Simulation summary

hybrid DFT (HSE06) gives monoclinic PdCsS [C2/m] a calculated energy band gap of 0.00 eV. hybrid DFT (HSE06) gives PrSmCl3 [C2/m] (remark: 4f levels left out) a calculated energy band gap of 1.08 eV. hybrid DFT (HSE06) gives monoclinic MgCuLaTe3 [P21/m] a calculated energy band gap of 1.00 eV. hybrid DFT (HSE06) gives rhombohedral BiY2CaO6 [R3] a calculated energy band gap of 1.29 eV. hybrid DFT (HSE06) gives hexagonal Ru2Ba5O10 [P63/mmc] a calculated energy band gap of 2.34 eV. hybrid DFT (HSE06) predicts that Hf2TiPd4P4 [Pm] has a calculated energy band gap of 0.00 eV. hybrid DFT (HSE06) gives monoclinic InCsS2 [C2/c] a calculated energy band gap of 3.36 eV. hybrid DFT (HSE06) gives orthorhombic HfO6S [Pnma] a calculated energy band gap of 4.94 eV. hybrid DFT (HSE06) predicts that monoclinic K6SI2Cl2 [C2/m] has a calculated energy band gap of 2.98 eV. hybrid DFT (HSE06) predicts that cubic RhPuH3 [Pm-3m] has a calculated energy band gap of 0.00 eV. hybrid DFT (HSE06) predicts that monoclinic Li6NdB3O9 [P21/c] (remark: 4f levels left out) has a calculated energy band gap of 6.34 eV. hybrid DFT (HSE06) gives orthorhombic ordered Ba0.5Ca0.5ZrO3 [Cmmm] a calculated energy band gap of 4.66 eV. hybrid DFT (HSE06) gives monoclinic LiK2Te2 [C2/m] a calculated energy band gap of 2.01 eV. hybrid DFT (HSE06) gives Cs2MgNp2S6 [C2/m] a calculated energy band gap of 2.57 eV. hybrid DFT (HSE06) predicts that RbHfF5 [Cmce] has a calculated energy band gap of 9.11 eV. hybrid DFT (HSE06) gives rhombohedral Pb2AgRbBr6 [R3] a calculated energy band gap of 3.34 eV. hybrid DFT (HSE06) gives cubic CdCaRb2Cl6 [Fm-3m] a calculated energy band gap of 5.69 eV. r2SCAN+U+rVV10 gives monoclinic PdCoCl4 [C2/c] a calculated energy band gap of 1.44 eV. DFT (r2SCAN) gives tetragonal Pt7HfGe2 [I4/mmm] a calculated energy band gap of 0.00 eV. hybrid DFT (HSE06) gives LiCuNpO4 [Imma] a calculated energy band gap of 0.90 eV. hybrid DFT (HSE06) gives triclinic C14H14CuN2O6 [P-1] a calculated energy band gap of 3.86 eV. hybrid DFT (HSE06) predicts that Li5MnBr8 [Cmmm] has a calculated energy band gap of 1.21 eV. hybrid DFT (HSE06) gives VWO4 [Pbcn] a calculated energy band gap of 0.00 eV. DFT (r2SCAN) predicts that monoclinic CoMnB2 [P21/m] has a calculated energy band gap of 0.00 eV.